Mn replacing Ga (MnGa) in monoclinic Ga2O3 (charge-state-specific ground-state geometry) was studied in HSE (remark: the supercell may bias an open shell's anisotropy; not checked against measurements), where its lowest diagonal component of the elastic dipole tensor in its principal axes, for charge state +1 and a Fermi level at the valence band edge (positive if it swells the crystal) equals -3.9 eV, its median eigenvalue of Pij for q = +1 and EF = Ev (positive = lattice expansion) equals -3.5 eV and its maximum principal elastic dipole, charge +1, EF − E_VBM = 0 (positive for expansion) equals -2.7 eV.
Zr replacing Hf (ZrHf) in monoclinic HfO2 (P21/c) (charge-state-specific ground-state geometry) was studied in r²SCAN (remark: not checked against measurements), where its lowest principal elastic dipole moment at charge 0 (positive sign: defect expands the lattice) equals 0.8 eV, its second-largest principal component of the elastic dipole tensor for charge state 0 (positive if the defect expands the lattice) equals 1.1 eV and its largest principal value of the elastic dipole tensor in charge state 0 (positive for lattice expansion) equals 1.4 eV.
An O-site vacancy (VO) in ZrSiO4 (I41/amd) (charge-state-specific ground-state geometry) was studied in r²SCAN (remark: not checked against measurements), where its lowest diagonal component of the elastic dipole tensor in its principal axes, for charge state +2 and a Fermi level at the valence band edge (positive if it swells the crystal) equals -4.5 eV, its median eigenvalue of Pij for q = +2 and EF = Ev (positive = lattice expansion) equals 1.7 eV and its maximum principal elastic dipole, charge +2, EF − E_VBM = 0 (positive for expansion) equals 11.8 eV.
Substitutional Y (YRu) in hcp Ru was studied in r²SCAN (remark: the same calculation in PBEsol missed its lab check), where its lowest principal value of the force dipole tensor (positive when it dilates the crystal) equals 18.7 eV, its intermediate eigenvalue of the elastic dipole tensor (positive for lattice expansion) equals 18.7 eV and its maximum eigenvalue of the elastic dipole tensor Pij (positive = expansive) equals 26.0 eV.
Within r²SCAN, C replacing O (CO) in sapphire (Al2O3) (charge-state-specific ground-state geometry) (remark: the supercell may bias an open shell's anisotropy; not checked against measurements) is found to have a lowest diagonal component of the elastic dipole tensor in its principal axes, for charge state -1 and a Fermi level at the valence band edge (positive if it swells the crystal) of 2.9 eV, a median eigenvalue of Pij for q = -1 and EF = Ev (positive = lattice expansion) of 14.9 eV and a maximum principal elastic dipole, charge -1, EF − E_VBM = 0 (positive for expansion) of 15.9 eV.
Within DD-r2SCAN, a vacancy of O next to a vacancy of Sn in rutile SnO2 (P42/mnm) (in its lowest form at each charge) (remark: the supercell may bias an open shell's anisotropy; not checked against measurements) is found to have a lowest diagonal component of the elastic dipole tensor in its principal axes, for charge state -1 and a Fermi level at the valence band edge (positive if it swells the crystal) of -0.3 eV, a median eigenvalue of Pij for q = -1 and EF = Ev (positive = lattice expansion) of 2.1 eV and a maximum principal elastic dipole, charge -1, EF − E_VBM = 0 (positive for expansion) of 19.8 eV.
An interstitial Cl atom (Cl_i) in zinc-blende GaP (F-43m) (at the global minimum of its migration energy profile) was studied in GGA-PBEsol (remark: a rival form or path lies close; not checked against measurements), where its lowest diagonal component of the elastic dipole tensor in its principal axes, for charge state +1 and a Fermi level at the valence band edge (positive if it swells the crystal) equals 6.7 eV, its median eigenvalue of Pij for q = +1 and EF = Ev (positive = lattice expansion) equals 7.0 eV and its maximum principal elastic dipole, charge +1, EF − E_VBM = 0 (positive for expansion) equals 23.4 eV.
Within r²SCAN, interstitial Cl in anatase TiO2 (I41/amd) (in the lowest form on its migration path) (remark: a rival form or path lies close; not checked against measurements) is found to have a lowest diagonal component of the elastic dipole tensor in its principal axes, for charge state -1 and a Fermi level at the valence band edge (positive if it swells the crystal) of 9.7 eV, a median eigenvalue of Pij for q = -1 and EF = Ev (positive = lattice expansion) of 21.0 eV and a maximum principal elastic dipole, charge -1, EF − E_VBM = 0 (positive for expansion) of 23.7 eV.
Within HSE, P replacing S (PS) in zinc-blende ZnS (F-43m) (charge-state-specific ground-state geometry) (remark: not checked against measurements) is found to have a lowest principal elastic dipole moment at charge 0 (positive sign: defect expands the lattice) of -1.0 eV, a second-largest principal component of the elastic dipole tensor for charge state 0 (positive if the defect expands the lattice) of 2.9 eV and a largest principal value of the elastic dipole tensor in charge state 0 (positive for lattice expansion) of 2.9 eV.
Within r²SCAN, interstitial N in rock-salt TiC (Fm-3m) (in the lowest form on its migration path) (remark: a rival form or path lies close; not checked against measurements) is found to have a lowest principal value of the force dipole tensor (positive when it dilates the crystal) of 3.3 eV, an intermediate eigenvalue of the elastic dipole tensor (positive for lattice expansion) of 3.3 eV and a maximum eigenvalue of the elastic dipole tensor Pij (positive = expansive) of 24.3 eV.
Within DD-r2SCAN, Ti on Al's site in wurtzite AlN (P63mc) (in its lowest form at each charge) (remark: not checked against measurements) is found to have a lowest diagonal component of the elastic dipole tensor in its principal axes, for charge state +1 and a Fermi level at the valence band edge (positive if it swells the crystal) of 1.5 eV, a median eigenvalue of Pij for q = +1 and EF = Ev (positive = lattice expansion) of 1.5 eV and a maximum principal elastic dipole, charge +1, EF − E_VBM = 0 (positive for expansion) of 7.6 eV.
Within r²SCAN, Ni on Sc's site in L12 Al3Sc (Pm-3m) (remark: not checked against measurements) is found to have a lowest principal value of the force dipole tensor (positive when it dilates the crystal) of -4.6 eV, an intermediate eigenvalue of the elastic dipole tensor (positive for lattice expansion) of -4.6 eV and a maximum eigenvalue of the elastic dipole tensor Pij (positive = expansive) of 0.5 eV.
W replacing Hf neighboring an interstitial H atom (W_Hf–H_i) in HfZrO4 (Pc) (alloy with ordered site occupancies, energetically preferred defect structure taken separately for each charge) was studied in DD-r2SCAN (remark: the supercell may bias an open shell's anisotropy; not checked against measurements), where its lowest diagonal component of the elastic dipole tensor in its principal axes, for charge state +1 and a Fermi level at the valence band edge (positive if it swells the crystal) equals -5.7 eV, its median eigenvalue of Pij for q = +1 and EF = Ev (positive = lattice expansion) equals 0.0 eV and its maximum principal elastic dipole, charge +1, EF − E_VBM = 0 (positive for expansion) equals 2.1 eV.
N replacing C neighboring a C-site vacancy (NC–VC) in 4H-SiC (P63mc) (charge-state-specific ground-state geometry) was studied in DD-r2SCAN (remark: not checked against measurements), where its lowest diagonal component of the elastic dipole tensor in its principal axes, for charge state +1 and a Fermi level at the valence band edge (positive if it swells the crystal) equals -15.3 eV, its median eigenvalue of Pij for q = +1 and EF = Ev (positive = lattice expansion) equals -14.8 eV and its maximum principal elastic dipole, charge +1, EF − E_VBM = 0 (positive for expansion) equals 9.1 eV.
Si replacing Ga neighboring a Zn-site vacancy (SiGa–VZn) in InGaZnO4 (P2/m) (chemically ordered cations, lowest-energy relaxed structure in each charge state) was studied in HSE (remark: not checked against measurements), where its lowest diagonal component of the elastic dipole tensor in its principal axes, for charge state -1 and a Fermi level at the valence band edge (positive if it swells the crystal) equals -5.3 eV, its median eigenvalue of Pij for q = -1 and EF = Ev (positive = lattice expansion) equals -4.0 eV and its maximum principal elastic dipole, charge -1, EF − E_VBM = 0 (positive for expansion) equals -0.9 eV.
Pd replacing Si (PdSi) in beta-Si3N4 (charge-state-specific ground-state geometry) was studied in r²SCAN (remark: the supercell may bias an open shell's anisotropy; not checked against measurements), where its lowest diagonal component of the elastic dipole tensor in its principal axes, for charge state -2 and a Fermi level at the valence band edge (positive if it swells the crystal) equals 13.9 eV, its median eigenvalue of Pij for q = -2 and EF = Ev (positive = lattice expansion) equals 22.8 eV and its maximum principal elastic dipole, charge -2, EF − E_VBM = 0 (positive for expansion) equals 29.6 eV.
Within HSE, an interstitial B atom (B_i) in zinc-blende SiGe (F-43m) (alloy with ordered site occupancies, in the most stable geometry found along its diffusion pathway) (remark: a rival form or path lies close; not checked against measurements) is found to have a lowest diagonal component of the elastic dipole tensor in its principal axes, for charge state +1 and a Fermi level at the valence band edge (positive if it swells the crystal) of 1.3 eV, a median eigenvalue of Pij for q = +1 and EF = Ev (positive = lattice expansion) of 7.9 eV and a maximum principal elastic dipole, charge +1, EF − E_VBM = 0 (positive for expansion) of 15.4 eV.
Substitutional Pd (PdSi) in c-Si (charge-state-specific ground-state geometry) was studied in DD-r2SCAN (remark: the spin is unsure), where its lowest principal elastic dipole moment at charge 0 (positive sign: defect expands the lattice) equals -6.3 eV, its second-largest principal component of the elastic dipole tensor for charge state 0 (positive if the defect expands the lattice) equals -6.1 eV and its largest principal value of the elastic dipole tensor in charge state 0 (positive for lattice expansion) equals 8.6 eV.
Within DD-r2SCAN, N on O's site in cubic Sc2O3 (Ia-3) (in its lowest form at each charge) (remark: not checked against measurements) is found to have a lowest diagonal component of the elastic dipole tensor in its principal axes, for charge state -1 and a Fermi level at the valence band edge (positive if it swells the crystal) of 3.1 eV, a median eigenvalue of Pij for q = -1 and EF = Ev (positive = lattice expansion) of 3.4 eV and a maximum principal elastic dipole, charge -1, EF − E_VBM = 0 (positive for expansion) of 5.1 eV.
As on Ge's site next to F on O's site in rutile GeO2 (P42/mnm) (in its lowest form at each charge) was studied in DD-r2SCAN (remark: the pair may not be bound; not checked against measurements), where its lowest diagonal component of the elastic dipole tensor in its principal axes, for charge state +2 and a Fermi level at the valence band edge (positive if it swells the crystal) equals 0.7 eV, its median eigenvalue of Pij for q = +2 and EF = Ev (positive = lattice expansion) equals 1.1 eV and its maximum principal elastic dipole, charge +2, EF − E_VBM = 0 (positive for expansion) equals 7.9 eV.
N on Ge's site next to interstitial O in diamond-cubic Ge (Fd-3m) (in its lowest form at each charge) was studied in HSE, where its lowest principal elastic dipole moment at charge 0 (positive sign: defect expands the lattice) equals -11.5 eV, its second-largest principal component of the elastic dipole tensor for charge state 0 (positive if the defect expands the lattice) equals -3.4 eV and its largest principal value of the elastic dipole tensor in charge state 0 (positive for lattice expansion) equals 7.1 eV.
An interstitial H atom (H_i) in BN (F-43m) (charge-state-specific ground-state geometry) was studied in DD-r2SCAN (remark: not checked against measurements), where its lowest diagonal component of the elastic dipole tensor in its principal axes, for charge state -1 and a Fermi level at the valence band edge (positive if it swells the crystal) equals 10.6 eV, its median eigenvalue of Pij for q = -1 and EF = Ev (positive = lattice expansion) equals 10.6 eV and its maximum principal elastic dipole, charge -1, EF − E_VBM = 0 (positive for expansion) equals 14.5 eV.
An interstitial O atom (O_i) in zinc-blende GaAs (at the global minimum of its migration energy profile) was studied in r²SCAN (remark: this method missed its lab check), where its lowest principal elastic dipole moment at charge 0 (positive sign: defect expands the lattice) equals 2.4 eV, its second-largest principal component of the elastic dipole tensor for charge state 0 (positive if the defect expands the lattice) equals 2.7 eV and its largest principal value of the elastic dipole tensor in charge state 0 (positive for lattice expansion) equals 12.9 eV.
Within DD-r2SCAN, F on O's site next to a vacancy of Hf in HfSiO4 (I41/amd) (in its lowest form at each charge) (remark: not checked against measurements) is found to have a lowest diagonal component of the elastic dipole tensor in its principal axes, for charge state -1 and a Fermi level at the valence band edge (positive if it swells the crystal) of -2.1 eV, a median eigenvalue of Pij for q = -1 and EF = Ev (positive = lattice expansion) of 8.7 eV and a maximum principal elastic dipole, charge -1, EF − E_VBM = 0 (positive for expansion) of 15.3 eV.
Substitutional Ru neighboring a single vacancy (RuMo–VMo) in body-centered cubic Mo (at the global minimum of its migration energy profile) was studied in RPBE (remark: a rival form or path lies close; the same calculation in PBEsol missed its lab check), where its lowest principal value of the force dipole tensor (positive when it dilates the crystal) equals -12.1 eV, its intermediate eigenvalue of the elastic dipole tensor (positive for lattice expansion) equals -11.5 eV and its maximum eigenvalue of the elastic dipole tensor Pij (positive = expansive) equals -11.5 eV.
Ti on the Si site (TiSi) in C54 TiSi2 was studied in RPBE (remark: not checked against measurements), where its lowest principal value of the force dipole tensor (positive when it dilates the crystal) equals 1.2 eV, its intermediate eigenvalue of the elastic dipole tensor (positive for lattice expansion) equals 4.0 eV and its maximum eigenvalue of the elastic dipole tensor Pij (positive = expansive) equals 11.7 eV.
Within DD-r2SCAN, F replacing O neighboring an interstitial H atom (F_O–H_i) in alpha-quartz SiO2 (P3221) (charge-state-specific ground-state geometry) (remark: the pair may not be bound; not checked against measurements) is found to have a lowest diagonal component of the elastic dipole tensor in its principal axes, for charge state +2 and a Fermi level at the valence band edge (positive if it swells the crystal) of -4.4 eV, a median eigenvalue of Pij for q = +2 and EF = Ev (positive = lattice expansion) of -3.7 eV and a maximum principal elastic dipole, charge +2, EF − E_VBM = 0 (positive for expansion) of 2.8 eV.
Within HSE, substitutional In (InC) in diamond (C) (charge-state-specific ground-state geometry) is found to have a lowest diagonal component of the elastic dipole tensor in its principal axes, for charge state +1 and a Fermi level at the valence band edge (positive if it swells the crystal) of 42.1 eV, a median eigenvalue of Pij for q = +1 and EF = Ev (positive = lattice expansion) of 42.1 eV and a maximum principal elastic dipole, charge +1, EF − E_VBM = 0 (positive for expansion) of 54.1 eV.
Mn replacing Si (MnSi) in Si2N2O (Cmc21) (charge-state-specific ground-state geometry) was studied in r²SCAN (remark: the supercell may bias an open shell's anisotropy; not checked against measurements), where its lowest principal elastic dipole moment at charge 0 (positive sign: defect expands the lattice) equals 0.7 eV, its second-largest principal component of the elastic dipole tensor for charge state 0 (positive if the defect expands the lattice) equals 2.5 eV and its largest principal value of the elastic dipole tensor in charge state 0 (positive for lattice expansion) equals 8.1 eV.
Zr replacing Mg (ZrMg) in periclase (MgO) (charge-state-specific ground-state geometry) was studied in r²SCAN (remark: the supercell may bias an open shell's anisotropy; not checked against measurements), where its lowest principal elastic dipole moment at charge 0 (positive sign: defect expands the lattice) equals 10.1 eV, its second-largest principal component of the elastic dipole tensor for charge state 0 (positive if the defect expands the lattice) equals 10.1 eV and its largest principal value of the elastic dipole tensor in charge state 0 (positive for lattice expansion) equals 13.1 eV.
Pb replacing Ga (PbGa) in wurtzite GaN (charge-state-specific ground-state geometry) was studied in HSE (remark: not checked against measurements), where its lowest principal elastic dipole moment at charge 0 (positive sign: defect expands the lattice) equals 16.0 eV, its second-largest principal component of the elastic dipole tensor for charge state 0 (positive if the defect expands the lattice) equals 16.0 eV and its largest principal value of the elastic dipole tensor in charge state 0 (positive for lattice expansion) equals 17.1 eV.
Sc on Cu's site in θ-CuAl2 (I4/mcm) was studied in GGA-PBEsol (remark: not checked against measurements), where its lowest principal value of the force dipole tensor (positive when it dilates the crystal) equals 3.3 eV, its intermediate eigenvalue of the elastic dipole tensor (positive for lattice expansion) equals 12.1 eV and its maximum eigenvalue of the elastic dipole tensor Pij (positive = expansive) equals 19.2 eV.